Simulation summary

SnGePb6 [P-42m], -0.75% biaxial strain in the (001) plane
functional: DFT-PBEsol
calculated band gap: 0.0 eV

HfPdSi [#62], at 10 GPa
functional: DFT-PBE
remark: without LO-TO splitting
highest zone-center phonon: 381 cm-1